DFT results

Calculations on a Zn atom (bonded to 4 O at 1.90 to 2.10 Å) in a-InGaZnO$_4$ (cooling rate 3 K/ps) (defect-free, melt-quenched sample 3) with r2SCAN meta-GGA (remark: such values missed their lab check; a learned potential made the glass) yield an electric quadrupole interaction constant C_Q(⁶⁷Zn) of 25.1 MHz and a η$_Q$ of 0.61.